Q: What does DFT-r2SCAN give for Ba4Ga3Ni (Pmm2)?
A: The calculated energy gap is 0.0 eV.